Task: estimate the PBE0-D3(BJ)/SMD//B3LYP-D4 with no outer waters result for the complexation reaction [TaF₂(OH)₃(H₂O)] + HF ⇌ [TaF₃(OH)₂(H₂O)] + H₂O in aqueous medium (remark: not checked against measurements, and ωB97M-V/SMD's mean absolute error on binding constants is 8.1 log units).
Answer: log K at 25 °C 5.8

Q: What does DLPNO-CCSD(T)/CBS//B3LYP-D4 plus ωB97M-V/SMD solvation with no outer waters and a literature proton hydration energy give for the aqueous equilibrium [SbCl3(OH)]⁻ + Cl⁻ + H⁺ ⇌ [SbCl4(H2O)]⁻ (remark: not checked against measurements, and ωB97M-V/SMD's mean absolute error on binding constants is 8.1 log units)?
A: The log K at 25 °C is 5.0.

Q: What does r²SCAN-D4/SMD//B3LYP-D4 with no outer waters give for the aqueous equilibrium [WO3(OH)]⁻ + HF + H2O ⇌ [WO2F(OH)2(H2O)]⁻ (remark: not checked against measurements, and ωB97M-V/SMD's mean absolute error on binding constants is 8.1 log units)?
A: The log K at 25 °C is 6.5.

Q: What does PBE0-D3(BJ)/SMD//B3LYP-D4 with 12 explicit outer waters give for the aqueous equilibrium [TeCl(OH)3(H2O)2] + Cl⁻ + H⁺ ⇌ [TeCl2(OH)2(H2O)] + 2 H2O (remark: not checked against measurements, and ωB97M-V/SMD's mean absolute error on binding constants is 1.8 log units)?
A: The log K at 25 °C is -3.3.